Computed values

amorphous InGaZnO4 of low density (4.75 g/cm³), In atom (with a share of the trapped electrons; neighbours O at 2.13, 2.15, 2.25 and 2.33 Å; nearest metal In at 2.96 Å; 1.65 Å from the defect) at an O vacancy (charge 0; the missing O was bonded to 3 In; nearest metals In at 1.7 Å, In at 1.9 Å, In at 2.0 Å, Zn at 3.1 Å and Zn at 3.4 Å) by r2SCAN (remark: a learned potential made the glass) -> change in s-orbital occupation in the atomic sphere relative to the same atom in the defect-free structure 0.11
amorphous In-Ga-Zn oxide (In:Ga:Zn = 1:3:6), In atom (with a share of the trapped electrons; neighbours O at 2.11, 2.24, 2.30 and 2.32 Å; nearest metal Zn at 2.89 Å; 1.76 Å from the defect) at an O vacancy (charge 0; the missing O was bonded to 1 In, 1 Ga and 1 Zn; nearest metals Ga at 1.7 Å, In at 1.8 Å, Zn at 2.5 Å, Zn at 3.3 Å and Zn at 3.5 Å) by r2SCAN (remark: a learned potential made the glass) -> change in s-orbital occupation in the atomic sphere relative to the same atom in the defect-free structure 0.08
amorphous In-Ga-Zn oxide (In:Ga:Zn = 3:1:2), In atom (with a share of the trapped electrons; neighbours O at 2.08, 2.11, 2.24 and 2.27 Å; nearest metal In at 2.81 Å; 5.21 Å from the defect) at interstitial H (charge -1; as a hydroxyl; nearest metals In at 2.6 Å, In at 2.6 Å, Ga at 2.7 Å, Zn at 2.8 Å and In at 3.1 Å) by r2SCAN (remark: a learned potential made the glass; it may ionize in a larger cell; metals trap two of the electrons, and in HSE06 such forms are almost never as stable as charge +1) -> change in s-orbital occupation in the atomic sphere relative to the same atom in the defect-free structure 0.08
amorphous phase of In-Ga-Zn-O with 2:1:2 cation stoichiometry, Zn atom (with a share of the trapped electrons; neighbours O at 1.99, 2.06 and 2.14 Å; nearest metal Zn at 2.50 Å; 1.78 Å from the defect) at an O vacancy (charge 0; the missing O was bonded to 1 In, 1 Ga and 2 Zn; nearest metals Zn at 1.6 Å, Ga at 1.8 Å, Zn at 1.8 Å, In at 2.9 Å and Zn at 3.4 Å) by r2SCAN (remark: a learned potential made the glass) -> change in s-orbital occupation in the atomic sphere relative to the same atom in the defect-free structure 0.07